Computed values

| Formula | System | Method | Result |
|---|---|---|---|
| substitutionally Bi-doped Σ5 (210)[001] symmetric tilt GB in fcc Al | 0.18 nm² of GB area per Bi atom, stretched perpendicular to the GB plane at 0 K, in-plane lattice parameters fixed, bicrystal of 32 sites, 4.0 Å minimum width, GBs 15 Å apart, strain measured from the undoped bicrystal length, tension taken as positive | RPBE | σ_n at ε = 15.75% 3.8 GPa |
| B solute occupying an interstice in the Σ3 (111)/[1-10] symmetric tilt GB of bcc Mo | 0.17 nm² of GB area per B atom, stretched perpendicular to the GB plane at 0 K, in-plane lattice parameters fixed, bicrystal of 30 sites, 4.5 Å minimum width, GBs 14 Å apart, strain measured from the undoped bicrystal length, tension taken as positive | RPBE | σ_n at ε = 16.5% 29.9 GPa; σ_n at ε = 18% 21.3 GPa |
| Σ5 (310)[001] symmetric tilt grain boundary in fcc Cu | 0 K tensile test normal to the GB at fixed cross section, bicrystal model with 40 sites, 3.6 Å smallest width and 12 Å GB spacing, plane waves up to 450 eV, elongation relative to the clean bicrystal, tension positive | PBEsol | σ_n at ε = 0% 0.9 GPa; σ_n at ε = 3% 6.2 GPa; σ_n at ε = 6% 10.4 GPa; σ_n at ε = 9% 13.7 GPa; σ_n at ε = 12% 16.0 GPa; σ_n at ε = 15% 18.0 GPa |
| the Σ3 (111)[1-10] symmetric tilt grain boundary in bcc W | pulled along its normal at 0 K with the lateral lattice held, 30-site bicrystal 4.5 Å across at its narrowest with boundaries 14 Å apart, 450 eV cutoff, strain counted from the clean bicrystal's length, tension positive | PBEsol | σ_n at ε = 18% 43.3 GPa; σ_n at ε = 21% 45.9 GPa; σ_n at ε = 22.5% 46.8 GPa; σ_n at ε = 23.25% 47.1 GPa |
| perfect crystal of fcc Ir | T = 0 K, pulled ⊥ (111), fixed transverse lattice, no shear, minimal cell (no slip possible), σ > 0 in tension | PBEsol | σ_n at ε = 18% 56.1 GPa; σ_n at ε = 18.75% 56.1 GPa; σ_n at ε = 19.5% 55.9 GPa; σ_n at ε = 21% 55.2 GPa; σ_n at ε = 24% 53.0 GPa; σ_n at ε = 27% 49.8 GPa |